Calculated properties

Calculations on AlGa$_2$In$_2$P$_5$ (R3m) with DFT-PBE yield a lattice constant a of 4.015 Å, a lattice constant c of 49.40 Å, a density of 3.980 g/cm³, a mean distance to the nearest neighbour of 2.428 Å and a shortest distance between two atoms of 2.367 Å.

With DFT-PBE, we obtain for AlLiSi$_2$Y (Imm2) a lattice constant a of 4.029 Å, a lattice constant b of 5.554 Å and a lattice constant c of 8.560 Å.